Simulation summary

r2SCAN+U run on Mn4Ta2O9 (#165), 600 K finished: phonon frequency below which 50% of the heat is carried = 57 cm^-1, phonon frequency below which 90% of the heat is carried = 178 cm^-1
r2SCAN+U run on huntite-type TbFe3(BO3)4 finished: ΔE_f = -2.50 eV per atom
r2SCAN+U run on LaMnO4 (#14), 300 K finished: median free path of the heat carriers = 14 nm, median group velocity v_g of the heat carriers = 2.3 km s⁻¹, median lifetime of the phonons responsible for heat conduction = 4.7 ps
r2SCAN+SOC run on ThOS (P4/nmm) finished: S (undoped, τ ∝ 1/DOS, 900 K) = -590 μV/K
r2SCAN+rVV10 run on GeSiSe3 (P-31m), at 600 K finished: median free path of the heat carriers = 16 nm, median group velocity v_g of the heat carriers = 2.2 km s⁻¹, median lifetime of the phonons responsible for heat conduction = 7.4 ps
r2SCAN+SOC run on Ru4Al3B2 (#123) (remark: The undoped crystal's own electrons and holes change the coefficient by 10 μV/K or more up to 10²¹ per cm³ at 300 K, up to 10²¹ at 600 K and up to 10²¹ at 900 K, and the second set's often at heavier doping and lower temperature too. Those values hang on the overlap, and on giving electrons and holes the same relaxation time. r2SCAN can close a real gap. HSE06 gives these bands no gap) finished: 300 K intrinsic carrier concentration = 4.2e+21 cm^-3, 600 K intrinsic carrier concentration = 4.1e+21 cm^-3, 900 K intrinsic carrier concentration = 4.2e+21 cm^-3
r²SCAN run on Sc2CrTeO8 (#65) finished: cell volume per atom = 11.3 Å³ per atom
r2SCAN+U run on Li8CoO6 (P63cm) (remark: without LO-TO splitting) finished: ω_max(Γ) = 729 cm^-1
r2SCAN+rVV10 run on In4Te3 (#58) finished: per-axis rms displacement of In atoms from equilibrium at 298 K = 0.147 Å, per-axis rms displacement of Te atoms from equilibrium at 298 K = 0.125 Å
r2SCAN+SOC run on Cd3ZnO4 (#65), free carriers (electrons) (remark: The undoped crystal's own electrons and holes change the coefficient by 10 μV/K or more up to 10¹⁸ per cm³ at 300 K, up to 10¹⁹ at 600 K and up to 10¹⁹ at 900 K, and the second set's often at heavier doping and lower temperature too. Those values hang on the gap, and on giving electrons and holes the same relaxation time. r2SCAN usually makes a gap too narrow. HSE06 gives these bands a gap of 0.92 eV) finished: largest ratio of power factor to scattering time at 300 K = 1.6 ×10¹⁰ W/(m K² s), largest ratio of power factor to scattering time at 600 K = 4.1 ×10¹⁰ W/(m K² s), largest ratio of power factor to scattering time at 900 K = 6.9 ×10¹⁰ W/(m K² s)
HSE06+SOC run on Sb3O4Cl (#13), free carriers (electrons) finished: 900 K Seebeck coefficient when doped to 1e+18 carriers per cubic centimeter = -743 μV/K, 900 K Seebeck coefficient when doped to 1e+19 carriers per cubic centimeter = -545 μV/K, 900 K Seebeck coefficient when doped to 1e+20 carriers per cubic centimeter = -348 μV/K, 900 K Seebeck coefficient when doped to 1e+21 carriers per cubic centimeter = -166 μV/K
r2SCAN+rVV10 and r2SCAN run on SrAl2Se4 (#66) finished: Fröhlich coupling constant α for electrons = 1.51, polaron binding energy E_pol (electron) = 43 meV, electron polaron effective mass = 0.75 mₑ, effective longitudinal optical phonon frequency = 28 meV
r²SCAN run on Ag2Zn2F7 (#227) finished: Ag atomic magnetic moment μ(Ag) = 0.33 Bohr magnetons
r²SCAN run on stannite Cu2ZnGeSe4 (I-42m) finished: mean vibrational wavenumber of the Cu sublattice = 124 cm^-1, mean vibrational wavenumber of the Zn sublattice = 137 cm^-1, mean vibrational wavenumber of the Ge sublattice = 189 cm^-1, mean vibrational wavenumber of the Se sublattice = 160 cm^-1
r2SCAN and HSE06 run on SrRu2O6 (#193) finished: wavenumber of the highest-lying longitudinal polar phonon = 711 cm^-1
r2SCAN+SOC run on NiHg4 (#229), free carriers (electrons) (remark: The undoped crystal's own electrons and holes change the coefficient by 10 μV/K or more up to 10²¹ per cm³ at 300 K, up to 10²¹ at 600 K and up to 10²¹ at 900 K, and the second set's often at heavier doping and lower temperature too. Those values, of which some even have their sign reversed, hang on the overlap, and on giving electrons and holes the same relaxation time) finished: 300 K Seebeck coefficient when doped to 1e+18 carriers per cubic centimeter = 2 μV/K, 300 K Seebeck coefficient when doped to 1e+19 carriers per cubic centimeter = 2 μV/K, 300 K Seebeck coefficient when doped to 1e+20 carriers per cubic centimeter = 2 μV/K, 300 K Seebeck coefficient when doped to 1e+21 carriers per cubic centimeter = 4 μV/K